With LC-ωPBE-D3(BJ)/SMD//B3LYP-D4 with no outer waters, we obtain for the aqueous conversion of [Ti(C2O4)2(OH)2]²⁻ (distorted octahedral, singlet, ligand bound by 4 carboxyl O) to [TiO(C2O4)2(H2O)2]²⁻ (pentagonal bipyramidal, singlet, ligand bound by 4 carboxyl O) (balanced by liquid water; ligand, in any protonation state: oxalate) (remark: not checked against measurements) a ΔG° at 25 °C of 32.1 kJ mol⁻¹. Calculations on the aqueous conversion of [TeF4(H2O)] (distorted square pyramidal, singlet) to [TeF4(H2O)2] (octahedral, singlet) (balanced by liquid water) with LC-ωPBE-D3(BJ)/SMD//B3LYP-D4 with no outer waters (remark: not checked against measurements) yield a ΔG° at 25 °C of 17.0 kJ mol⁻¹. Calculations on the aqueous-phase transformation of octahedral [SnF(OH)3(H2O)2] into trigonal bipyramidal [SnF(OH)3(H2O)] (both singlets) (balancing H2O in the liquid state) with LC-ωPBE-D3(BJ)/SMD//B3LYP-D4 with no outer waters (remark: not checked against measurements) yield a ΔG° at 25 °C of 8.9 kJ mol⁻¹. With LC-ωPBE-D3(BJ)/SMD//B3LYP-D4 with no outer waters, we obtain for the aqueous conversion of [Ni(C4H3O6)(H2O)3]⁻ (octahedral, triplet, ligand bound by 1 alcohol O and 2 carboxyl O, protonated at alcohol O) to [Ni(C4H3O6)(H2O)3]⁻ (octahedral, triplet, ligand bound by 1 alcohol O, 1 alcohol OH and 1 carboxyl O, protonated at coordinated alcohol O) (ligand, in any protonation state: L-tartrate) (remark: not checked against measurements) a ΔG° at 25 °C of 3.6 kJ mol⁻¹. With PBE0-D3(BJ)/SMD//B3LYP-D4 with no outer waters, we obtain for the aqueous conversion of [Mn(C2H3O2)(H2O)4]⁺ (distorted octahedral, sextet, ligand bound by 2 carboxyl O) to [Mn(C2H3O2)(H2O)5]⁺ (octahedral, sextet, ligand bound by 1 carboxyl O) (balanced by liquid water; ligand, in any protonation state: acetate) (remark: not checked against measurements) a ΔG° at 25 °C of 2.6 kJ mol⁻¹. Calculations on the aqueous conversion of [Hf(C2H3O2)(OH)4(H2O)]⁻ (octahedral, singlet, ligand bound by 1 carboxyl O) to [Hf(C2H3O2)(OH)4]⁻ (octahedral, singlet, ligand bound by 2 carboxyl O) (balanced by liquid water; ligand, in any protonation state: acetate) with r2SCAN-D4/SMD//B3LYP-D4 with no outer waters (remark: not checked against measurements) yield a ΔG° at 25 °C of 3.7 kJ mol⁻¹. Calculations on the aqueous conversion of [Sn(C3H2O4)(OH)2(H2O)2] (octahedral, singlet, ligand bound by 2 carboxyl O) to [Sn(C3H3O4)(OH)3(H2O)2] (octahedral, singlet, ligand bound by 1 carboxyl O, protonated at carboxyl O) (balanced by liquid water; ligand, in any protonation state: malonate) with PBE0-D3(BJ)/SMD//B3LYP-D4 with no outer waters (remark: not checked against measurements) yield a ΔG° at 25 °C of 13.0 kJ mol⁻¹. Calculations on the aqueous conversion of [Fe(CH3N5)2(OH)2(H2O)2]⁺ (distorted octahedral, sextet, ligand bound by 2 ring N, protonated at ring N ×2) to [Fe(CH2N5)(CH3N5)(OH)(H2O)3]⁺ (octahedral, sextet, ligand bound by 2 ring N, protonated at ring N) (balanced by liquid water; ligand, in any protonation state: 5-aminotetrazolate) with r2SCAN-D4/SMD//B3LYP-D4 with no outer waters (remark: not checked against measurements) yield a ΔG° at 25 °C of 0.1 kJ mol⁻¹. Calculations on the aqueous conversion of [Cu(CH3O3S)(H2O)3] (roughly tetrahedral, singlet, ligand bound by 1 sulfuryl O) to [Cu(CH3O3S)(H2O)] (linear, singlet, ligand bound by 1 sulfuryl O) (balanced by liquid water; ligand, in any protonation state: methanesulfonate) with r2SCAN-D4/SMD//B3LYP-D4 with no outer waters (remark: not checked against measurements) yield a ΔG° at 25 °C of -6.2 kJ mol⁻¹. With r2SCAN-D4/SMD//B3LYP-D4 with no outer waters, we obtain for the aqueous conversion of [WO(C4H4O5)(OH)2] (distorted octahedral, singlet, ligand bound by 1 alcohol O and 2 carboxyl O, protonated at carboxyl O) to [WO2(C4H5O5)(OH)(H2O)] (octahedral, singlet, ligand bound by 1 alcohol O and 1 carboxyl O, protonated at carboxyl O ×2) (balanced by liquid water; ligand, in any protonation state: L-malate) (remark: not checked against measurements) a ΔG° at 25 °C of 15.1 kJ mol⁻¹. With ωB97M-V/SMD//B3LYP-D4 with no outer waters, we obtain for the aqueous conversion of [Fe(C3H7NO2)(OH)(H2O)4]²⁺ (octahedral, sextet, ligand bound by 1 carboxyl O, protonated at amine N) to [Fe(C3H7NO2)(OH)(H2O)3]²⁺ (octahedral, sextet, ligand bound by 2 carboxyl O, protonated at amine N) (balanced by liquid water; ligand, in any protonation state: β-alaninate) (remark: not checked against measurements) a ΔG° at 25 °C of -1.9 kJ mol⁻¹. Calculations on the aqueous conversion of [Ti(C2H3O2)(OH)3(H2O)] (distorted octahedral, singlet, ligand bound by 2 carboxyl O) to [Ti(C2H3O2)(OH)3(H2O)2] (octahedral, singlet, ligand bound by 1 carboxyl O) (balanced by liquid water; ligand, in any protonation state: acetate) with r2SCAN-D4/SMD//B3LYP-D4 with no outer waters (remark: not checked against measurements) yield a ΔG° at 25 °C of 12.3 kJ mol⁻¹.